DFT results

Q: What does DFT (PBEsol) give for a neutral H interstitial in Ge9Si (Cm) (30-atom cell)?
A: The maximum change in position of a host atom is 0.505 Å.

Q: What does DFT (PBE) give for a neutral F interstitial defect in rhombohedral LuY₃O₆ (R3) (30-atom cell)?
A: The maximum change in position of a host atom is 0.245 Å.

Q: What does DFT (PBEsol) give for a neutral native Cl interstitial in rock-salt silver chloride (32-atom cell)?
A: The maximum change in position of a host atom is 0.838 Å.

Task: estimate the DFT (PBEsol) result for a neutral Cu interstitial defect in trigonal GaInNAs (P3m1) (32-atom cell).
Answer: maximum change in position of a host atom 0.454 Å

Task: estimate the DFT (PBEsol) result for a neutral Hf interstitial in HfO2 (P42/nmc) (24-atom cell).
Answer: maximum change in position of a host atom 0.204 Å

Task: estimate the DFT (PBEsol) result for a neutral In interstitial in In3GaS6 (R3) (30-atom cell).
Answer: maximum change in position of a host atom 0.586 Å

Q: What does r2SCAN meta-GGA give for a neutral native Pd interstitial in cubic SnPdZr (F4̄3m) (24-atom cell)?
A: The maximum change in position of a host atom is 0.068 Å.

Q: What does DFT (PBEsol) give for a neutral native H interstitial in α-potassium hydrogen difluoride (I4/mcm) (32-atom cell) (remark: doubtful: the cell's symmetry or starting geometry may have kept it from a lower structure)?
A: The maximum change in position of a host atom is 0.557 Å.

Task: estimate the DFT (PBEsol) result for a neutral native O interstitial in tetragonal ruthenium(IV) oxide (P4₂/mnm) (24-atom cell).
Answer: maximum change in position of a host atom 0.683 Å

Q: What does PBE+D3(BJ) give for a neutral Li interstitial defect in trigonal tellurium (P3₁21) (27-atom cell)?
A: The maximum change in position of a host atom is 0.199 Å.

Task: estimate the DFT (PBEsol) result for a neutral H interstitial defect in zincite (zinc oxide) (36-atom cell).
Answer: maximum change in position of a host atom 0.831 Å

Q: What does r2SCAN meta-GGA give for a neutral S vacancy defect in tetragonal lithium thiophosphate (I4̄2m) (32-atom cell)?
A: The maximum change in position of a host atom is 0.677 Å.

Q: What does DFT (PBEsol) give for a neutral native Al interstitial in trigonal Al₂Zr₄CN (P3̄m1) (32-atom cell)?
A: The maximum change in position of a host atom is 1.807 Å.

Task: estimate the DFT (PBEsol) result for a neutral Si vacancy defect (next to 1 C) in trigonal Si₃CGe₂ (P3m1) (24-atom cell).
Answer: maximum change in position of a host atom 0.376 Å

Task: estimate the DFT (PBE) result for a neutral native In interstitial in rhombohedral IGZO (R3m) (28-atom cell).
Answer: maximum change in position of a host atom 1.435 Å

Task: estimate the DFT (PBEsol) result for a neutral Li interstitial in MgZnO2 (R-3m) (28-atom cell).
Answer: maximum change in position of a host atom 0.335 Å

Task: estimate the DFT (PBEsol) result for a neutral H interstitial defect in tetragonal CuZrSiP (P4/nmm) (32-atom cell).
Answer: maximum change in position of a host atom 0.142 Å

Q: What does r2SCAN meta-GGA give for a neutral native Na interstitial in trigonal PtNa₂C₂ (P3̄m1) (30-atom cell)?
A: The maximum change in position of a host atom is 0.433 Å.

Q: What does DFT (PBE) give for a neutral O interstitial defect in wurtzite indium nitride (P6₃mc) (36-atom cell)?
A: The maximum change in position of a host atom is 0.552 Å.

Q: What does r2SCAN meta-GGA give for a neutral N interstitial in B2 NiAl (Pm-3m) (32-atom cell)?
A: The maximum change in position of a host atom is 0.402 Å.

Task: estimate the r2SCAN meta-GGA result for a neutral B interstitial defect in MgZn2-type Al₂Hf (36-atom cell).
Answer: maximum change in position of a host atom 0.560 Å

Task: estimate the PBE+D3(BJ) result for a neutral F interstitial defect in β-hafnium nitride chloride (24-atom cell).
Answer: maximum change in position of a host atom 1.357 Å

Q: What does DFT (PBEsol) give for a neutral Cu-on-Na antisite (10-fold site) in Na3Cu5O4 (Cm) (24-atom cell)?
A: The maximum change in position of a host atom is 0.395 Å.

Q: What does DFT (PBEsol) give for a neutral native Cd interstitial in rhombohedral Cd₄SSeTe₂ (R3m) (32-atom cell)?
A: The maximum change in position of a host atom is 0.211 Å.

Q: What does DFT (PBE) give for a neutral N vacancy defect (site 3 of 4) in monoclinic AlIn₃N₄ (Pm) (32-atom cell)?
A: The maximum change in position of a host atom is 0.343 Å.

Task: estimate the DFT (PBEsol) result for a neutral H interstitial in Ge (P-3m1) (36-atom cell).
Answer: maximum change in position of a host atom 0.454 Å

Task: estimate the DFT (PBEsol) result for a neutral native Yb interstitial in cubic ytterbium (Fm3̄m) (27-atom cell).
Answer: maximum change in position of a host atom 0.332 Å

Task: estimate the DFT (PBEsol) result for a neutral native C interstitial in rhombohedral TiSi₄C₅ (R3m) (40-atom cell).
Answer: maximum change in position of a host atom 0.371 Å

Task: estimate the DFT (PBEsol) result for a neutral As vacancy defect (site 5 of 5) in orthorhombic Ga₄Ba₇As₉ (Pmmn) (40-atom cell).
Answer: maximum change in position of a host atom 0.540 Å

Task: estimate the DFT (PBEsol) result for a neutral N interstitial defect in rhombohedral Zr₂CSe (R3̄m) (28-atom cell).
Answer: maximum change in position of a host atom 0.610 Å

Q: What does DFT (PBE) give for a neutral native Hg interstitial in hexagonal Hg₃AsSe₃SI (P6₃mc) (36-atom cell)?
A: The maximum change in position of a host atom is 0.622 Å.

Q: What does DFT (PBE) give for a neutral O interstitial defect in hexagonal α-aluminium sulfide (30-atom cell)?
A: The maximum change in position of a host atom is 1.517 Å.